First-principles data

(SbₓBi₁₋ₓ)₂Se₃ (x = 0.625) [Pnma, No. 62], random substitutional alloy by r²SCAN+rVV10 -> V/N 28.1 Å^3/atom